Calculated properties

GaAlPAs (space group Pmm2, orthorhombic), SL with (m, n) = (3, 3)
functional: DFT-PBEsol
mean Al–neighbor distance (4 nearest neighbors): 2.411 Å